Simulation summary

Compound, System, Method, Relative entropy at 298 K and 1 bar (vs. separated reactants) [J/(mol K)], r_Mo–Si (extra reactant–reactant bond) [Å], MBO of the extra Mo–Si bond between the two reactants, net charge of the first reactant fragment from Hirshfeld population analysis [e], net unpaired spin population on the atoms from the first reactant
association complex formed by MoBr4 and Si2H6 in the gas phase before they exchange ligands to yield MoHBr3 and SiH3SiH2Br, multiplicity = 3, ωB97X-D3(BJ), -141.8, 3.17, 0.19, -0.01, 1.97